Calculated properties

Cs2GaScO4 [P2/m, monoclinic] by r2SCAN => D_calc 5.972 g/cm³, mean nearest-neighbor separation 2.338 angstrom, unit-cell edge length a 5.684 angstrom, lattice parameter b 3.272 angstrom, lattice parameter c 6.916 angstrom, interaxial angle β in the conventional cell 106.1 degrees